r2SCANh predicts that Bi2Sn2O7 (P212121) has an electronic permittivity of 4.67, a lowest optical vibration at Γ of 31 cm⁻¹ and a highest vibration at Γ, with the longitudinal shift of 747 cm⁻¹.
r2SCAN+rVV10 predicts that MoCoTe4 (R3m) has a shear modulus of 24 GPa and a Young's modulus of 61 GPa.